DFT results

With r2SCAN, we obtain for the (010) surface of CaAl2O4 (P21/m) (3.8 Å film) an electron affinity χ of 1.24 eV.
Calculations on the (101) surface of Ta4VGe3 (I4/mcm) (11.1 Å film) with vdW-DF3-opt1 yield a work function of 4.45 eV.
With PBEsol+SOC, we obtain for a neutral H vacancy (site 2 of 2) in orthorhombic BaH4P2O8 (60-site supercell) a net μ_spin per cell of 1.001 μB, a maximum local spin moment of 0.453 μB and a largest magnitude of the atomic orbital moment μL of 0.003 μB.
Calculations on a two-dimensional (2D) nanosheet of Ga3SeS2 (Cm) (2L) with rVV10 yield a reciprocal of the direction-averaged inverse hole effective mass of 3.019 mₑ.
Calculations on a Sn substitutional on Si in B20 NiSi (with 25% tin) with HSE06 yield a density of states N(E) averaged over approximately EF ± 0.4 eV of 0.290 states/eV per atom.
Calculations on CaAu2AgAl2 (11-20) (P-3m1) (film 11.1 angstroms in thickness) with rMS-RPBEl yield a density of states N(E) averaged over approximately EF ± 0.2 eV of 0.421 states/eV per atom.
With PBEsol+DMFT, we obtain for Gd4MnFe3Si4 (I-42m) a max. long-lived d moment (PM state) of 1.257 μB, a maximum instantaneous local moment of a d shell of 2.252 μB and a mass enhancement m*/m of 1.570.
With r2SCAN, we obtain for a neutral Ge vacancy in La2Rh3Ge (P63/mmc) (36-atom cell) a mean radial displacement of the defect's first coordination shell (positive outward) of 0.133 Å and a maximum host-atom displacement of 0.166 Å.
With PBEsol, we obtain for BaBiSb (C2/c) a mean atomic volume of 33.4 Å³/atom.
Calculations on a N substitutional on S (site 4 of 5) in W3MoS5Te3 (Pm) (substituted fraction x = 1/10) with MACE-MPA-0+D3(BJ) (machine-learned potential) yield a substitution energy of 1.72 eV.
With OFR2, we obtain for a neutral C vacancy (site 2 of 5) in TiMo2Si2C5 (P3m1) (40 atoms per supercell, pure elements as reference) (remark: doubtful: it includes the strain energy of another functional's geometry) a defect formation energy of 0.77 eV.
With PBEsol, we obtain for Rh6NiPt (Cmmm) (remark: doubtful: it relaxed to a cell whose proportions differ from the given one's by over 8%) a formation energy referenced to the I4/mmm phases of Rh3Ni and Rh3Pt of 8.518 meV/atom, a VRH Poisson's ratio of 0.275, a polycrystalline longitudinal sound velocity of 5.983 km/s, a transverse elastic wave velocity in the polycrystal of 3.333 km/s and a Debye temperature (elastic) of 465.5 K.